YScGa2O6 in R3 by DFT-PBEsol => polycrystalline transverse sound velocity 3.656 km s⁻¹, Debye temperature from elastic constants 544.8 K